Q: What does r2SCAN, Reuss's bound at 300 K give for ε1-tricopper germanide (space group Pmmn, orthorhombic)?
A: The Reuss bulk modulus at 300 K by r2SCAN is 131.7 GPa.